hexagonal CrCoGe (space group P63/mmc), gallium substituting for germanium, 1 in 12 by hybrid DFT (HSE06) (remark: doubtful: it includes the strain energy of another functional's geometry) -> substitution energy 0.5 eV
triclinic Hf2Zr3Se7Te3 (space group P1), phosphorus substituting for selenium (site 4 of 7), 1 in 14 by r2SCAN+D3(BJ) -> substitution energy 1.7 eV
Co2Al5 (space group P63/mmc), Sn substituting for Al (next to 10 Al and 3 Co), 1 in 20 by DFT (r2SCAN) -> substitution energy 1.3 eV
tetragonal BeCdSi2As4 (space group I-4), gold substituting for cadmium, 1 in 4 by AM05 (remark: doubtful: it includes the strain energy of another functional's geometry) -> substitution energy 0.7 eV
monoclinic La2Au7Al3 (space group P2/m), lead substituting for aluminum (next to 2 Al and 6 Au), 1 in 6 by r2SCAN+SOC -> substitution energy 1.0 eV
orthorhombic Fe5Al2Si (space group Fmmm), gallium substituting for aluminum, 1 in 8 by DFT (PBEsol) -> substitution energy 0.5 eV
cubic WCr4Ga (space group F-43m), copper substituting for chromium, 1 in 16 by rev-vdW-DF2 (remark: doubtful: it includes the strain energy of another functional's geometry) -> substitution energy 1.2 eV
tetragonal SrCuAs (space group I41md), silver substituting for strontium, 1 in 10 by DFT (PBEsol) -> substitution energy 3.2 eV
VWCr2 (space group P4/mmm), Zr substituting for W, 1 in 8 by hybrid DFT (HSE06) -> substitution energy 1.7 eV
MoAl5 (space group R-3c), Ga substituting for Al (next to 9 Al and 3 Mo), 1 in 40 by DFT (r2SCAN) -> substitution energy 0.4 eV
monoclinic Mg3Au2Zn4 (space group C2/m), lithium substituting for zinc (next to 2 Au, 6 Mg and 2 Zn), 1 in 16 by DFT (r2SCAN) -> substitution energy -0.2 eV
akimotoite (MgSiO3) (space group R-3), tungsten substituting for silicon, 1 in 8 by optB86b-vdW (remark: doubtful: it includes the strain energy of another functional's geometry) -> substitution energy 5.0 eV
Sr2SnO4 (space group Cmce), Na substituting for Sr, 1 in 8 by PET-OMat-S (machine-learned potential) -> substitution energy 4.0 eV
tetragonal SrPd2GeP (space group I4mm), cadmium substituting for palladium, 1 in 10 by PET-MAD-S 1.6 (machine-learned potential) -> substitution energy 1.1 eV
monoclinic SO3 (space group P21/c), selenium substituting for sulfur, 1 in 8 by DFT (PBEsol) (remark: doubtful: it includes the strain energy of another functional's geometry) -> substitution energy 3.3 eV
tetragonal YScZn6 (space group P4/mmm), mercury substituting for zinc (next to 8 Zn), 1 in 24 by hybrid DFT (HSE06) -> substitution energy 0.1 eV